Computed values

| compound | symmetry | case | functional | remark | result |
|---|---|---|---|---|---|
| rhombohedral Mg₂Ni₃Si | R3̄m, No. 166 | neutral Si-on-Ni antisite defect (SiNi), 24-atom cell, from the pure elements | PBEsol | - | formation energy 0.42 eV |
| orthorhombic FePd₅ | Cmmm, No. 65 | - | PET-OMat-S (machine-learned potential) | without LO-TO splitting | highest zone-center phonon 208 cm-1 |
| (112̄0) trigonal ordered Mg₀.₅Cd₀.₂₅Zn₀.₂₅Se surface | P3m1, No. 156 | 10.4 Å film | HSE06 | - | theoretical smallest direct gap 2.909 eV |
| monoclinic VSnS₄ | P2/c, No. 13 | - | rVV10 | - | magnetic moment 0.16 μB/atom |
| tetragonal CaSeO₄ (calcium selenate) | I4₁/a, No. 88 | neutral Se monovacancy (VSe), 24-atom cell, from the pure elements | r2SCAN | - | formation energy 6.57 eV |
| trigonal ordered Ta₀.₅Nb₀.₅WCo₆ | P3m1, No. 156 | neutral W monovacancy (VW) (site 1 of 2), 48-atom cell | r2SCAN | - | mean outward shift of the defect site's first shell of neighbours -0.056 Å; largest shift of a host atom 0.118 Å |
| Pb3CdSeTe3 | Cm | (010) surface, 11.0 Å film | LDA | - | electron affinity 4.19 eV |
| WMoCrC3 | P3m1 | (11-20) surface, 5.7 Å film | r2SCAN | - | mean distance to the nearest neighbour 2.008 Å; distance between the film's outermost nuclei 4.172 Å; shortest distance between two atoms 1.882 Å |
| (110) cubic TiW₂Mn surface | F4̄3m, No. 216 | 6.5 Å film | optB86b-vdW | - | work function 4.88 eV |
| CoCu₄ | - | (0001) surface slab, about 10 Å thick ({111} on the underlying cubic axes), with Ru for the outermost Cu | PBEsol | - | density of states within about 0.2 eV of the Fermi level 1.214 states/eV per atom; spin polarisation near the Fermi level -12.36 %; largest spin moment on one atom 1.645 μB |
| tetragonal La₃Al₂ | P4/mbm, No. 127 | - | rMS-RPBEl | - | formation energy -0.27 eV/atom |
| (101̄1) hexagonal LaC₈ surface | P6/mmm, No. 191 | 9.5 Å film | r2SCAN | - | theoretical band gap 0.00 eV |
| (112̄0) rhombohedral Ag₂GaAl₄ surface | R3̄m, No. 166 | 4.5 Å film | MS-PBEl | doubtful: it includes the strain energy of another functional's geometry | surface energy 0.93 J/m2 |
| SrCaRu2Pb4O12 | P-1 | - | AM05 | - | magnetic moment 0.14 μB/atom |
| Nb5WC3 | P3m1 | V substituting for W, 1 in 4 | HSE06 | - | density of states within about 0.4 eV of the Fermi level 0.292 states/eV per atom |
| tetragonal K₂NaCdF₆ | I4/m, No. 87 | - | PBEsol | - | volume 15.8 Å³/atom |